Crystal & System & Functional & Remark & Result \\
\hline
a-InGaZnO$_{4}$ obtained at a quenching rate of 3 K ps⁻¹ & O atom (bonded to 2 In, 1 Ga and 1 Zn at 1.87 to 2.34 Å), melt-quench model no. 8, without defects & LAK on r2SCAN geometries & such values missed their lab check; a learned potential made the glass & quadrupole coupling C_Q of ¹⁷O 2.18 MHz \\
a-In–Ga–Zn–O with cation ratio In:Ga:Zn = 2:2:1 & O atom (bonded to 2 Ga and 1 Zn at 1.85 to 2.00 Å), melt-quench model no. 1, without defects & DFT-r2SCAN & such values missed their lab check; a learned potential made the glass & quadrupole coupling C_Q of ¹⁷O 5.15 MHz; field-gradient asymmetry η 0.48 \\
a-In–Ga–Zn–O with cation ratio In:Ga:Zn = 3:1:2 & O atom (bonded to 1 In and 3 Zn; 3.06 Å from the defect) at an O vacancy (charge 0; the missing O was bonded to 2 In, 1 Ga and 1 Zn; nearest metals Ga at 1.5 Å, In at 1.9 Å, Zn at 2.0 Å, In at 2.6 Å and Ga at 3.0 Å) & DFT-r2SCAN & such values missed their lab check; a learned potential made the glass & quadrupole coupling C_Q of ¹⁷O -2.93 MHz; field-gradient asymmetry η 0.78 \\
a-In–Ga–Zn–O with cation ratio In:Ga:Zn = 4:1:1 & O atom (bonded to 3 In; to 3 In and 1 Ga without the defect; 3.67 Å from the defect) at interstitial H (charge -1; as a hydroxyl; nearest metals In at 2.5 Å, Zn at 2.6 Å, In at 2.7 Å, In at 2.7 Å and In at 3.0 Å) & HSE06 on r2SCAN geometries & such values missed their lab check; a learned potential made the glass; it may ionize in a larger cell; metals trap two of the electrons, and in HSE06 such forms are almost never as stable as charge +1 & quadrupole coupling C_Q of ¹⁷O 5.38 MHz \\
amorphous In-Ga-Zn oxide (In:Ga:Zn = 1:1:2) & O atom (bonded to 1 In, 1 Ga and 1 Zn at 1.88 to 2.13 Å), defect-free, quenched sample 1 & r2SCAN with semicore states & such values missed their lab check; a learned potential made the glass; the sign means little, as η is near 1 & quadrupole coupling C_Q of ¹⁷O -2.55 MHz \\
a-In–Ga–Zn–O with cation ratio In:Ga:Zn = 1:3:2 & O atom (bonded to 2 In, 1 Ga and 1 Zn; to 1 In, 1 Ga and 1 Zn without the defect; 3.44 Å from the defect) at an O vacancy holding one H (charge -1; as H on metal; the missing O was bonded to 2 In, 1 Ga and 1 Zn; nearest metals Ga at 1.8 Å, In at 1.9 Å, Zn at 2.6 Å, In at 3.0 Å and Ga at 3.6 Å) & LAK on r2SCAN geometries & such values missed their lab check; a learned potential made the glass; it may ionize in a larger cell; metals trap two of the electrons, and in HSE06 such forms are almost never as stable as charge +1 & quadrupole coupling C_Q of ¹⁷O 2.87 MHz \\
amorphous In-Ga-Zn oxide (In:Ga:Zn = 1:3:6) & O atom (bonded to 2 Ga and 1 Zn; 3.59 Å from the defect) at interstitial H (charge -1; as a hydroxyl; nearest metals Zn at 2.5 Å, Ga at 2.5 Å, In at 2.6 Å, Zn at 2.6 Å and Zn at 2.9 Å) & HSE06 on r2SCAN geometries & such values missed their lab check; a learned potential made the glass; metals trap two of the electrons, and in HSE06 such forms are almost never as stable as charge +1; includes a lasting rearrangement of the glass & quadrupole coupling C_Q of ¹⁷O 5.44 MHz \\
a-In–Ga–Zn–O with cation ratio In:Ga:Zn = 5:1:6 & O atom (of a hydroxyl; neighbours In at 2.15 Å (which has 6 O), In at 2.19 Å (6 O), In at 2.37 Å (5 O); H at 0.971 Å; 0.97 Å from the defect) at interstitial H (charge +1; as a hydroxyl; nearest metals In at 2.6 Å, In at 2.6 Å, In at 2.7 Å, In at 2.8 Å and Zn at 3.5 Å) & LAK on r2SCAN geometries & such values missed their lab check; a learned potential made the glass; includes a lasting rearrangement of the glass & quadrupole coupling C_Q of ¹⁷O -7.21 MHz; field-gradient asymmetry η 0.22 \\
amorphous In-Ga-Zn oxide (In:Ga:Zn = 5:1:3) & O atom (bonded to 1 In, 1 Ga and 1 Zn; 3.25 Å from the defect) at interstitial H (charge +1; as a hydroxyl; nearest metals Ga at 2.4 Å, Zn at 2.5 Å, Zn at 2.6 Å, Zn at 3.1 Å and Ga at 3.2 Å) & LAK on r2SCAN geometries & such values missed their lab check; a learned potential made the glass; includes a lasting rearrangement of the glass & quadrupole coupling C_Q of ¹⁷O 4.45 MHz \\
a-In–Ga–Zn–O with cation ratio In:Ga:Zn = 1:2:1 & O atom (bonded to 1 In, 2 Ga and 1 Zn; 3.94 Å from the defect) at interstitial H (charge -1; as a hydroxyl; nearest metals Zn at 2.5 Å, Zn at 2.5 Å, Zn at 2.5 Å, Ga at 3.2 Å and Ga at 3.2 Å) & HSE06 on r2SCAN geometries & such values missed their lab check; a learned potential made the glass; metals trap two of the electrons, and in HSE06 such forms are almost never as stable as charge +1; includes a lasting rearrangement of the glass & quadrupole coupling C_Q of ¹⁷O 2.67 MHz \\
amorphous In-Zn-O with In:Zn = 1:3 & O atom (bonded to 1 In and 3 Zn; 3.68 Å from the defect) at interstitial H (charge -1; as H on metal; nearest metals Zn at 1.7 Å, Zn at 1.7 Å, Zn at 2.6 Å, In at 3.0 Å and Zn at 3.1 Å) & LAK on r2SCAN geometries & such values missed their lab check; a learned potential made the glass; usually not the lowest form at this charge; includes a lasting rearrangement of the glass & quadrupole coupling C_Q of ¹⁷O 2.57 MHz \\
amorphous In-Zn-O with In:Zn = 2:1 & O atom (bonded to 3 In and 1 Zn at 2.10 to 2.21 Å), melt-quench model no. 2, without defects & DFT-r2SCAN & such values missed their lab check; a learned potential made the glass & quadrupole coupling C_Q of ¹⁷O -2.62 MHz; field-gradient asymmetry η 0.47 \\